First-principles data

1. CaAlSiN3 in P21: r2SCAN C44 91.4 GPa, C55 72.5 GPa, C66 120 GPa, C15 6.5 GPa, C25 -4.2 GPa, C35 1.3 GPa
2. SrZnCr(PO4)2 in P-1: r2SCAN+U maximum spin moment within an atomic sphere 3.07 Bohr magnetons
3. Ca6N3ICl2 in P-3m1: r2SCAN conduction-band effective mass parallel to the ab plane 0.60 m_e, c-axis electron effective mass 0.70 m_e
4. Li2AgBr2Cl in Cmc21: r2SCAN+rVV10 Cl NQCC (absolute value) 6.25 MHz, highest Cl NQR frequency 3.48 MHz